{"formula": "CSe2 (carbon diselenide)", "sg": "Pa-3, no. 205", "xc": "MACE-MPA-0+D3(BJ) (machine-learned potential)", "remark": "without LO-TO splitting", "highest zone-center phonon frequency [cm⁻¹]": 1130}
{"formula": "Hf2CS", "sg": "R3m, no. 160", "xc": "DFT (PBEsol)", "volume [Å³ per atom]": 14.5}
{"formula": "CaZn2PCl3", "sg": "Pm", "xc": "evGW0@r2SCAN", "theoretical band gap [eV]": 3.68}
{"formula": "Sr2ZnS2F2", "sg": "P-4m2, no. 115", "xc": "DFT (PBEsol)", "formation energy [eV per atom]": -2.52}
{"formula": "Si3C", "sg": "P31m, no. 157", "xc": "PET-OMAD-S (machine-learned potential)", "shear modulus (Hill average) [GPa]": 82.68, "Young's modulus (Hill average) [GPa]": 205.5, "highest zone-centre vibration of the computed cell [cm⁻¹]": 796.9, "energy of mixing from Si and C in the P63/mmc structure [meV/atom]": 54.44, "Poisson's ratio (Hill average)": 0.243, "Vickers hardness (empirical estimate) [GPa]": 12.48}
{"formula": "YAP (yttrium monoaluminate)", "case": "+1.2% uniaxial strain along [100]", "xc": "rMS-RPBEl", "energy relative to the unstrained cell [meV/atom]": 0.983, "uniaxial stress, positive in tension [GPa]": 2.707}
{"formula": "Sr2AsI", "sg": "R-3m, no. 166", "case": "-1.5% uniaxial strain along [1-100]", "xc": "hybrid DFT (HSE06)", "theoretical smallest direct gap [eV]": 2.300, "energy relative to the unstrained cell [meV/atom]": 1.263, "uniaxial stress, positive in tension [GPa]": -0.738}
{"formula": "Al5AsSb4", "sg": "R3m", "xc": "HSEsol", "theoretical band gap [eV]": 1.13}
{"formula": "ScLiSe2", "sg": "R3m, no. 160", "xc": "DFT (PBEsol)", "mean electron effective mass [electron masses]": 0.79}
{"formula": "Ag2ZnSiS4", "sg": "I-42m, no. 121", "xc": "DFT (r2SCAN)", "static dielectric constant": 8.6}
{"formula": "ZrSeS", "sg": "Cm", "xc": "HSE06+D3(BJ)", "formation energy [eV per atom]": -1.69}
{"formula": "TaWMo2N4", "sg": "Amm2, no. 38", "xc": "TPSS", "density of states within about 0.2 eV of the Fermi level [states/eV per atom]": 0.429}
{"formula": "RbKBr2", "sg": "Fm-3m, no. 225", "xc": "hybrid DFT (HSE06)", "lowest optical phonon at the zone centre (negative if imaginary) [cm⁻¹]": 70.78}
{"formula": "W2Mo2Ru3Pt", "sg": "Cmm2, no. 35", "xc": "DFT-LDA", "density of states within about 0.2 eV of the Fermi level [states/eV per atom]": 0.924}
{"formula": "Sr4ZnCuO6", "sg": "C2/m, no. 12", "xc": "TASK", "theoretical band gap [eV]": 1.05}
{"formula": "In7N2P4As", "sg": "R3m, no. 160", "case": "-0.75% uniaxial strain along [11-20]", "xc": "DFT (r2SCAN)", "theoretical band gap [eV]": 0.00}